Simulation summary

With r²SCAN+rVV10, we obtain for the band of the O-H stretch of OH bonded to Si (one mode per cell) at the reacting site before the step B-O-H* + HfCl4 → B-O-HfCl3* + HCl (earlier: BCl3 binds at O-H and loses Cl as HCl, then H2O replaces the grafted group's Cl with OH, releasing HCl (twice)) on OH-terminated α-cristobalite SiO₂(101) with 4.9 single Si-OH groups per nm² (cell area 1.6 nm²) (remark: not checked against measurements) an absolute IR intensity A per cell (E-field perpendicular to the surface) of 17 km/mol.